Simulation summary

Within PET-OMat-S (machine-learned potential), Nb₂W₂VC₅ [#156] is found to have a bulk modulus of 312 GPa.
Within DFT-HSE06, K₂ClBr [#166] is found to have a crystal density of 2.332 g/cm3, a mean distance to the closest neighbouring atom of 3.230 angstrom, a length of lattice vector a of 4.599 angstrom, a length of lattice vector c of 22.57 angstrom and a mean bond length between the K site and its 6 nearest neighbours of 3.255 angstrom.
Within DFT-PBEsol, K₃Sc₃Se₂STe₃ [#8] (under uniaxial strain of +1.6% in the [100] direction) (remark: doubtful) is found to have an ε(0) of 16.5.
La₂ZnSi [#38] (at the lattice parameters of La₂AlSi) was studied in DFT-PBEsol, where its EPC constant λ equals 0.384 and its electron MFP at 300 K equals 3.638 nm.
ZrMoN [P4/nmm] was studied in DFT-PBEsol, where its basal-plane ρλ equals 12.08 10⁻¹⁶ Ω m², its product of resistivity and electron mean free path along the c direction equals 10.62 10⁻¹⁶ Ω m², its ν_VRH equals 0.266, its isotropic aggregate VP equals 7.362 km s⁻¹, its speed of sound (shear waves, polycrystal) equals 4.158 km s⁻¹ and its Debye temperature from elastic constants equals 583.0 K.
Within rVV10, Nb₅VMo₂ [#5] (under uniaxial strain of -1.5% in the [100] direction) is found to have an average DOS within approximately ±0.2 eV of the Fermi level of 1.015 states/eV per atom.
Nb₄Se₃S [#187] was studied in DFT-r2SCAN, where its formation energy from the elements equals -0.81 eV atom⁻¹.
Within r2SCAN-L, HfZr₂AlC₄ [#47] (remark: doubtful: it includes the strain energy of another functional's geometry) is found to have a formation energy from the elements of -0.56 eV atom⁻¹.
IBr (iodine monobromide) [#14] (under 3 GPa pressure) was studied in HSE06+D3(BJ), where its V/N equals 30.6 Å3/atom.
Zn₃HgS₄ [#215] was studied in DFT-PBEsol, where its ω_max(Γ) of the simulation cell equals 314.8 cm⁻¹.
Within HISS, K₂PbBiSb [#46] is found to have a calculated band gap of 0.54 eV.
Within AM05, K₄Na₂AsP [#187] is found to have a calculated band gap of 0.30 eV.